r2SCAN+rVV10 run on rutile TiO2 with 1 Ti replaced by Sc and 1 O by F in a supercell of 8 formula units, Imm2 symmetry, lowest in energy of the configurations tested, relaxed at zero stress (remark: not checked against measurements) finished: mean bond length of Sc = 2.066 Å, shortest bond of Sc = 2.035 Å, effective coordination number of Sc = 6, largest displacement of Sc from its ideal site = 0.07 Å, mean bond length of Ti = 1.945 Å, shortest bond of Ti = 1.800 Å